DFT results

[ωB97X-D3(BJ)] the gas-phase protolysis SiF4 + H2O2 → SiF3OOH + HF: reaction entropy at 298 K and 1 bar = 3.9 J/(mol K), zero-point contribution to the reaction enthalpy = -5.9 kJ/mol
[HSE06+D3(BJ)] interstitial O near the interface of amorphous HfO2 on monolayer WSe2, 0.1 Å into the monolayer WSe2 from interface 1, bonded to 1 Hf + 1 Se at charge 0, bonded to 3 Hf at charge -2, Fermi level at the VBM of monolayer WSe2, against O2 molecules (remark: one site in one model; includes a wider rearrangement of the stack; not converged with the cell's size; not checked against measurements): formation energy (charge 0) = -0.49 eV, formation energy (charge -1) = 0.24 eV
[DD-r2SCAN] corundum (Al2O3), Si_Al-C_O complex, global-minimum configuration found for each charge state (remark: not checked against measurements): transition level above valence band (0/-1) = 6.09 eV, pressure coefficient of the transition level's height above the valence band (0/-1) = 13 meV/GPa, pressure coefficient of the transition level's depth below the conduction band (0/-1) = 37 meV/GPa
[HSE06 on r2SCAN+rVV10 geometries] vacancy-compensated Li-doped wurtzite Zn0.67Mg0.33O (Li on 4.17% of cation sites, vacancies on 2.08% of O sites), zero stress, single Zn30Mg16Li2O47 SQS, homogeneous polarization switching via the nonpolar h-BN-like phase (remark: not checked against measurements): switching barrier = 54.7 meV per formula unit
[r2SCAN] 4H-SiC in P63mc, Al on Si's site next to interstitial F, in its lowest form at each charge (remark: not checked against measurements): lowest principal value of the elastic dipole (positive if it expands the crystal) (charge 0) = 11.7 eV, middle principal value of the elastic dipole (positive if it expands the crystal) (charge 0) = 12.3 eV, highest principal value of the elastic dipole (positive if it expands the crystal) (charge 0) = 30.1 eV
[r2SCAN on r2SCAN+rVV10 geometries] adsorbate-free Cu (100) facet, surface Cu atom (bonded to 8 Cu, and to As of the adsorbate; 0.1 Å above the adsorbate-free surface's top heavy atom) beside intact adsorbed AsH3, adsorbed at a surface density of 0.99 × 10¹⁴ per cm²: Bader charge of Cu (ground state) = 0.03 e, Bader charge of Cu (with the core hole, counting its charge) = 0.53 e
[TASK on r2SCAN geometries] GaAlAs2 (P-4m2) with Zn on 12.5% of the Ga sites (1.4×10²¹ cm⁻³), ordered alloy, periodic array of neutral dopants, at the undoped r2SCAN lattice, no spin-orbit coupling (remark: not checked against measurements): energy of the conduction valley at Γ relative to the band edge (undoped host) = 0.159 eV, change on doping in the energy of the conduction valley at Γ relative to the band edge = 0.001 eV, energy of the conduction valley at 0.94 of the way from Γ to M relative to the band edge (undoped host) = 0.352 eV, change on doping in the energy of the conduction valley at 0.94 of the way from Γ to M relative to the band edge = -0.051 eV
[PW6B95-D3(BJ)//ωB97X-D3(BJ)] intermediate formed when InH2Cl undergoes gas-phase ligand exchange with BH3 to yield InH3 and BH2Cl, spin multiplicity 1, containing both the breaking and the forming bonds (remark: not checked against measurements): enthalpy at 298 K relative to the separated reactants = -87.4 kJ/mol